Simulation summary

1. clean TiN(100) versus amorphous SiO2 with a surface OH density of 4.1 per nm², initial uptake of RuO4 after the inhibitor butylamine (100 Pa; a full layer wherever it stays), precursor at 10 Pa: transition-state theory on optB88-vdW//r2SCAN+rVV10 (no better than guessing on published processes) (remark: r2SCAN+rVV10 missed its lab check on sticking probabilities; first steps on ideal surfaces, not a film's selectivity; one patch of a glass that a learned potential made; the limits are for a further step that takes 1 s or no time; the slab has a lower form; this approach missed its lab check on selectivity; uptake on TiN(100) is rough) lower-bound log₁₀ uptake-rate ratio, TiN(100)/SiO2, at 150 °C 10.1, lower-bound log₁₀ uptake-rate ratio, TiN(100)/SiO2, at 250 °C 9.0, lower-bound log₁₀ uptake-rate ratio, TiN(100)/SiO2, at 350 °C 8.2, upper bound on log10(r_TiN(100)/r_SiO2) at 150 °C 22.2, upper bound on log10(r_TiN(100)/r_SiO2) at 250 °C 21.1, upper bound on log10(r_TiN(100)/r_SiO2) at 350 °C 20.3